First-principles data

## Fe2Pt2Ni7 (C2/m)
DFT (PBEsol) results
formation energy from the elements: -0.1 eV atom⁻¹

## Ga<sub>3</sub>P<sub>2</sub>As (C2/m, No. 12)
r2SCAN+rVV10 results
remark: doubtful: it includes the strain energy of another functional's geometry
formation energy from the elements: -0.3 eV atom⁻¹

## Ta<sub>4</sub>CoAl (P4/mcc, No. 124)
DFT (LDA) results
remark: doubtful: it includes the strain energy of another functional's geometry
formation energy from the elements: -0.2 eV atom⁻¹

## SbAsSe4 (Cm)
rev-vdW-DF2 results
formation energy from the elements: -0.1 eV atom⁻¹

## Cd<sub>6</sub>S<sub>2</sub>SeTe<sub>3</sub> (Cm, No. 8)
DFT (PBEsol) results
formation energy from the elements: -0.5 eV atom⁻¹

## Bi<sub>2</sub>O<sub>2</sub>BrI (P4mm, No. 99)
rVV10 results
formation energy from the elements: -1.3 eV atom⁻¹

## HfTa<sub>2</sub>C<sub>2</sub> (Immm, No. 71)
DFT (PBEsol) results
formation energy from the elements: -0.7 eV atom⁻¹

## In6Ga2Bi (C2/m)
DFT (r2SCAN) results
remark: doubtful: it includes the strain energy of another functional's geometry
formation energy from the elements: 0.1 eV atom⁻¹

## Ta2Co5NiAl4 (I4/mmm)
hybrid DFT (HSE06) results
formation energy from the elements: -0.3 eV atom⁻¹

## AgNi<sub>4</sub>Sn (F-43m, No. 216)
DFT (PBEsol) results
formation energy from the elements: 0.0 eV atom⁻¹

## WAlO4 (C2/m)
SOGGA results
formation energy from the elements: -2.5 eV atom⁻¹

## Sc8Fe3RuPd4 (I4/mmm)
DFT (PBEsol) results
formation energy from the elements: -0.6 eV atom⁻¹

## Sn2Cd6TeSSe6 (Amm2)
BEEF-vdW results
formation energy from the elements: -0.5 eV atom⁻¹

## Ba<sub>2</sub>CdAsP (Ima2, No. 46)
PET-OMat-S (machine-learned potential) results
formation energy from the elements: -0.9 eV atom⁻¹

## HfVSn2O8 (Immm)
hybrid DFT (HSE06) results
formation energy from the elements: -2.3 eV atom⁻¹

## Mg<sub>4</sub>Co<sub>3</sub>RhSi<sub>2</sub> (Amm2, No. 38)
DFT (r2SCAN) results
formation energy from the elements: -0.3 eV atom⁻¹

## ScZrN2 (R-3m)
DFT (r2SCAN) results
formation energy from the elements: -2.1 eV atom⁻¹

## Sr<sub>4</sub>Cu<sub>3</sub>NiGe<sub>2</sub>Si<sub>2</sub> (Fmm2, No. 42)
DFT (LDA) results
remark: doubtful: it includes the strain energy of another functional's geometry
formation energy from the elements: -0.4 eV atom⁻¹

## LaPdAuSn<sub>2</sub> (P4/nmm, No. 129)
DFT (r2SCAN) results
formation energy from the elements: -0.8 eV atom⁻¹

## Mg<sub>2</sub>ScZn (I4/mmm, No. 139)
MACE-MPA-0 (machine-learned potential) results
formation energy from the elements: -0.2 eV atom⁻¹

## Ir<sub>6</sub>Fe<sub>3</sub>Ni<sub>5</sub> (Amm2, No. 38)
PET-OMat-S (machine-learned potential) results
formation energy from the elements: 0.0 eV atom⁻¹

## Cu2AlFeS4 (I-4)
DFT (r2SCAN) results
formation energy from the elements: -0.7 eV atom⁻¹

## CoAl<sub>3</sub> (P4<sub>2</sub>/mnm, No. 136)
OFR2 results
remark: doubtful: it includes the strain energy of another functional's geometry
formation energy from the elements: -0.4 eV atom⁻¹
measured: CoAl3 (phase not stated): formation enthalpy -36.4 kcal/mol (298 K)

## LiCaSn (P-6m2, No. 187)
DFT (r2SCAN) results
formation energy from the elements: -0.6 eV atom⁻¹

## Al<sub>10</sub>As<sub>5</sub>P<sub>3</sub>Sb<sub>2</sub> (Pm, No. 6)
PET-OMat-S (machine-learned potential) results
formation energy from the elements: -0.2 eV atom⁻¹

## HNiOCl (P6<sub>3</sub>mc, No. 186)
SOGGA results
remark: doubtful: it includes the strain energy of another functional's geometry
formation energy from the elements: -0.8 eV atom⁻¹

## Mg3SnSTe2Se (Cm)
DFT (PBEsol) results
formation energy from the elements: -0.8 eV atom⁻¹

## LaNi<sub>2</sub>Zn<sub>5</sub> (Immm, No. 71)
PET-OMat-S (machine-learned potential) results
formation energy from the elements: -0.3 eV atom⁻¹

## Al<sub>2</sub>SiTe (I-42d, No. 122)
MS2 results
remark: doubtful: it includes the strain energy of another functional's geometry
formation energy from the elements: -0.2 eV atom⁻¹

## Mg6STe4Se (C2)
hybrid DFT (HSE06) results
formation energy from the elements: -1.1 eV atom⁻¹

## PdNi3In6 (P3m1)
DFT (PBEsol) results
formation energy from the elements: -0.3 eV atom⁻¹

## In<sub>6</sub>P<sub>2</sub>As<sub>3</sub>Sb (P2/m, No. 10)
DFT (PBEsol) results
formation energy from the elements: 0.0 eV atom⁻¹